Calculated properties

[Boltzmann equation in r2SCAN+rVV10] Be4 Cd1 Te5 [P-4m2, no. 115], temperature: 300: r2SCAN BTE lattice thermal conductivity at room temperature, averaged over x, y and z = 10.74 W/m·K, vdW-corrected r2SCAN phonon thermal conductivity κph in the direction of poorest heat conduction at room temperature = 4.08 W/m·K, lattice thermal conductivity anisotropy κ_max/κ_min at room temperature (dispersion-corrected r2SCAN) = 3.5, mode-averaged phonon linewidth normalized by frequency at room temperature in r2SCAN with van der Waals corrections = 0.6 %, relative coherence contribution to the lattice thermal conductivity at room temperature (BTE, r2SCAN) = 1.39 %